Relaxed structures from a DFT study of Se on S's site next to Ti on Mo's site in MoS2 (P63/mmc); 2H polytype, at the measured lattice

They can include metastable forms, forms that only their symmetry keeps from distorting, and reference structures, such as a clean host or a free molecule. Many lattices were held, and may come from another functional. Learned potentials proposed many of the starting structures, and made any amorphous part.

A supercell with the defect (39 Mo, 79 S, 1 Se and 1 Ti atoms, charge -2), relaxed in r2SCAN:
120
Lattice="12.676 0 0 1.5845 -2.7444 -12.324 1.5845 13.7222 0" pbc="T T T"
Se 3.17 -1.828 -10.944
S 6.354 -1.834 -10.797
S 9.501 -1.835 -10.794
S 12.655 -1.831 -10.788
S 4.757 0.931 -10.788
S 7.923 0.913 -10.786
S 11.092 0.916 -10.783
S 14.253 0.942 -10.788
S 3.168 3.679 -10.793
S 6.337 3.665 -10.788
S 9.507 3.66 -10.788
S 12.672 3.676 -10.793
S 4.754 6.412 -10.79
S 7.925 6.4 -10.792
S 11.087 6.408 -10.794
S 14.255 6.413 -10.791
S 3.159 9.145 -10.79
S 6.35 9.133 -10.797
S 9.506 9.144 -10.793
S 12.665 9.145 -10.796
Ti 1.564 -0.899 -9.243
Mo 4.79 -0.903 -9.245
Mo 7.925 -0.925 -9.234
Mo 11.066 -0.917 -9.234
Mo 6.34 1.837 -9.235
Mo 9.506 1.831 -9.235
Mo 3.176 1.86 -9.239
Mo 12.664 1.859 -9.235
Mo 4.752 4.588 -9.236
Mo 7.923 4.576 -9.235
Mo 11.089 4.586 -9.236
Mo 14.257 4.59 -9.236
Mo 3.165 7.323 -9.236
Mo 6.347 7.316 -9.236
Mo 9.505 7.318 -9.237
Mo 12.665 7.323 -9.237
Mo 4.764 10.027 -9.246
Mo 14.243 10.048 -9.24
Mo 7.926 10.058 -9.239
Mo 11.085 10.058 -9.236
S 1.583 0.932 -7.689
S 4.749 0.921 -7.69
S 7.922 0.913 -7.683
S 11.093 0.916 -7.686
S 3.168 3.677 -7.68
S 6.336 3.666 -7.682
S 9.508 3.661 -7.682
S 12.673 3.677 -7.678
S 4.753 6.414 -7.681
S 7.926 6.402 -7.68
S 11.087 6.409 -7.679
S 14.255 6.415 -7.682
S 6.345 9.144 -7.681
S 9.504 9.146 -7.682
S 12.667 9.147 -7.679
S 3.165 9.156 -7.689
S 4.757 11.893 -7.727
S 7.926 11.887 -7.681
S 11.085 11.886 -7.676
S 14.251 11.891 -7.689
S 1.585 -0.916 -4.646
S 4.754 -0.916 -4.644
S 7.923 -0.915 -4.64
S 11.091 -0.915 -4.643
S 3.169 1.829 -4.643
S 6.339 1.83 -4.641
S 9.507 1.83 -4.64
S 12.676 1.829 -4.642
S 1.584 4.574 -4.64
S 4.755 4.574 -4.64
S 7.923 4.574 -4.637
S 11.091 4.574 -4.638
S 3.169 7.317 -4.639
S 6.339 7.317 -4.638
S 9.507 7.317 -4.636
S 12.676 7.316 -4.638
S 4.754 10.061 -4.643
S 7.923 10.062 -4.639
S 11.092 10.061 -4.639
S 14.261 10.061 -4.642
Mo 1.585 0.914 -3.087
Mo 4.754 0.914 -3.087
Mo 7.923 0.915 -3.084
Mo 11.091 0.914 -3.086
Mo 3.169 3.659 -3.087
Mo 6.338 3.659 -3.083
Mo 9.507 3.658 -3.082
Mo 12.676 3.659 -3.085
Mo 1.585 6.402 -3.082
Mo 4.754 6.403 -3.083
Mo 7.923 6.403 -3.081
Mo 11.092 6.403 -3.081
Mo 3.169 9.148 -3.085
Mo 6.338 9.148 -3.084
Mo 9.507 9.148 -3.082
Mo 12.677 9.147 -3.084
Mo 4.754 11.892 -3.089
Mo 7.922 11.893 -3.086
Mo 11.092 11.893 -3.085
Mo 14.26 11.891 -3.089
S 3.171 1.83 -1.533
S 6.337 1.829 -1.529
S 9.508 1.828 -1.527
S 12.674 1.829 -1.532
S 1.585 4.572 -1.528
S 4.753 4.573 -1.528
S 7.922 4.573 -1.526
S 11.093 4.572 -1.526
S 3.169 7.319 -1.528
S 6.337 7.319 -1.527
S 9.507 7.318 -1.526
S 12.677 7.318 -1.526
S 1.585 10.064 -1.53
S 4.753 10.064 -1.53
S 7.922 10.064 -1.529
S 11.093 10.064 -1.528
S 3.168 12.804 -1.535
S 6.337 12.807 -1.531
S 9.507 12.807 -1.529
S 12.678 12.807 -1.53
